Computed values

formula & symmetry & method & result & expt. \\
\hline
LiGaSi2SeS & P-3m1 & r2SCAN+rVV10 with independent particles and HSE06's gap, at long wavelengths & long-wavelength birefringence in the independent-particle approximation 0.032; long-wavelength refractive index (IPA) 2.72 & - \\
FeMoO3 & C2/m & r2SCAN+U with independent particles and r2SCAN+U's gap, at long wavelengths & long-wavelength birefringence in the independent-particle approximation 0.180; long-wavelength refractive index (IPA) 2.50 & - \\
CuHgTeBr & Pmma & r2SCAN with independent particles and HSE06's gap, at long wavelengths & long-wavelength birefringence in the independent-particle approximation 0.352; long-wavelength refractive index (IPA) 2.60 & - \\
Ga2As2HBr & R3m & r2SCAN+rVV10 with independent particles and HSE06's gap, at long wavelengths & long-wavelength birefringence in the independent-particle approximation 0.257; long-wavelength refractive index (IPA) 2.66 & - \\
Zr4O7(O2) & P1 & r2SCAN with independent particles and G0W0's gap, at long wavelengths & long-wavelength birefringence in the independent-particle approximation 0.053; long-wavelength refractive index (IPA) 2.11 & - \\
Mg2Zn3(Br3)2(OH)8 & P-1 & r2SCAN+rVV10 with independent particles and HSE06's gap, at long wavelengths & long-wavelength birefringence in the independent-particle approximation 1.338; long-wavelength refractive index (IPA) 2.21 & - \\
Ga5As5H5IBr4 & Cm & r2SCAN+rVV10 with independent particles and HSE06's gap, at long wavelengths & long-wavelength birefringence in the independent-particle approximation 0.250; long-wavelength refractive index (IPA) 2.39 & - \\
KInBr2 & Cmcm & r2SCAN with independent particles and HSE06's gap, at long wavelengths & long-wavelength birefringence in the independent-particle approximation 0.199; long-wavelength refractive index (IPA) 2.18 & - \\
RbKAuSb & Pmmn & r2SCAN+rVV10 with independent particles and HSE06's gap, at long wavelengths & long-wavelength birefringence in the independent-particle approximation 0.584; long-wavelength refractive index (IPA) 2.72 & - \\
BSb & F-43m & an independent-particle absorption spectrum (r2SCAN, shifted to HSE06's gap) & long-wavelength birefringence in the independent-particle approximation 0.000; difference in optical absorption threshold between polarizations 0.00 eV; long-wavelength refractive index (IPA) 3.09; IPA optical dielectric constant 9.54; theoretical absorption onset relative to the band gap 2.57 eV & - \\
TiVO3 & C2/m & r2SCAN+U with independent particles and r2SCAN+U's gap, at long wavelengths & long-wavelength birefringence in the independent-particle approximation 1.100; long-wavelength refractive index (IPA) 3.24 & - \\
Li2Ca5Si4S8 & P-3m1 & r2SCAN+rVV10 with independent particles and HSE06's gap, at long wavelengths & long-wavelength birefringence in the independent-particle approximation 0.034; long-wavelength refractive index (IPA) 2.39 & - \\
Be3Si6H8F6 & C2 & r2SCAN with independent particles and HSE06's gap, at long wavelengths & long-wavelength birefringence in the independent-particle approximation 0.356; long-wavelength refractive index (IPA) 1.82 & - \\
Ca2IrNbO6 & P21/c & r2SCAN with independent particles and HSE06's gap, at long wavelengths & long-wavelength birefringence in the independent-particle approximation 0.054; long-wavelength refractive index (IPA) 2.41 & - \\
Ca2AgO3 & C2/c & r2SCAN with independent particles and HSE06's gap, at long wavelengths & long-wavelength birefringence in the independent-particle approximation 0.237; long-wavelength refractive index (IPA) 2.49 & - \\
BaLa2NbN4F & I4/mcm & r2SCAN with independent particles and HSE06's gap, at long wavelengths & long-wavelength birefringence in the independent-particle approximation 0.196; long-wavelength refractive index (IPA) 2.56 & - \\
Ba4HfTi3O12 & I4mm & r2SCAN with independent particles and HSE06's gap, at long wavelengths & long-wavelength birefringence in the independent-particle approximation 0.029; long-wavelength refractive index (IPA) 2.18 & - \\
inverse trirutile V2WO6 & - & r2SCAN+U with independent particles and r2SCAN+U's gap, at long wavelengths & long-wavelength birefringence in the independent-particle approximation 0.092; long-wavelength refractive index (IPA) 2.79 & - \\
Ba4Zr2SnTeO12 & R3 & r2SCAN with independent particles and HSE06's gap, at long wavelengths & long-wavelength birefringence in the independent-particle approximation 0.025; long-wavelength refractive index (IPA) 2.16 & - \\
CaMnO3 & R-3 & r2SCAN+U with independent particles and r2SCAN+U's gap, at long wavelengths & long-wavelength birefringence in the independent-particle approximation 0.173; long-wavelength refractive index (IPA) 2.37 & - \\
NbOF & P63mc & r2SCAN+rVV10 with independent particles and HSE06's gap, at long wavelengths & long-wavelength birefringence in the independent-particle approximation 1.295; long-wavelength refractive index (IPA) 2.89 & - \\
Ca2AuO3 & C2/m & r2SCAN with independent particles and HSE06's gap, at long wavelengths & long-wavelength birefringence in the independent-particle approximation 0.566; long-wavelength refractive index (IPA) 2.47 & - \\
Ga6TeSe4S4 & Pmmn & r2SCAN with independent particles and HSE06's gap, at long wavelengths & long-wavelength birefringence in the independent-particle approximation 0.136; long-wavelength refractive index (IPA) 2.48 & - \\
Fe2O3 & Pna21 & r2SCAN+U with independent particles and r2SCAN+U's gap, at long wavelengths & long-wavelength birefringence in the independent-particle approximation 0.042; long-wavelength refractive index (IPA) 2.43 & Fe2O3 (hematite, R-3c): size of the birefringence = 0.28 (at 589 nm, uniaxial negative), refractive index = 3 \\
Hg2WO4 & Pc & r2SCAN with independent particles and HSE06's gap, at long wavelengths & long-wavelength birefringence in the independent-particle approximation 0.443; long-wavelength refractive index (IPA) 2.36 & - \\
GaN5 & Cm & r2SCAN with independent particles and HSE06's gap, at long wavelengths & long-wavelength birefringence in the independent-particle approximation 0.298; long-wavelength refractive index (IPA) 1.78 & - \\
SrCuO2 & Cmcm & r2SCAN+U with independent particles and r2SCAN+U's gap, at long wavelengths & long-wavelength birefringence in the independent-particle approximation 0.777; long-wavelength refractive index (IPA) 2.29 & - \\
TaW5ReS22 & P1 & r2SCAN with independent particles and HSE06's gap, at long wavelengths & long-wavelength birefringence in the independent-particle approximation 0.567; long-wavelength refractive index (IPA) 2.88 & - \\
Cd2AsI & P3m1 & r2SCAN+rVV10 with independent particles and HSE06's gap, at long wavelengths & long-wavelength birefringence in the independent-particle approximation 0.306; long-wavelength refractive index (IPA) 2.82 & - \\
Ba2ZrPoO6 & Fm-3m & r2SCAN with independent particles and HSE06's gap, at long wavelengths & long-wavelength birefringence in the independent-particle approximation 0.000; long-wavelength refractive index (IPA) 2.18 & - \\
Zn3Ge2Te5 & R3m & r2SCAN with independent particles and HSE06's gap, at long wavelengths & long-wavelength birefringence in the independent-particle approximation 0.358; long-wavelength refractive index (IPA) 3.74 & - \\
Zn3SnGeTe5 & R3m & r2SCAN with independent particles and HSE06's gap, at long wavelengths & long-wavelength birefringence in the independent-particle approximation 0.222; long-wavelength refractive index (IPA) 3.71 & - \\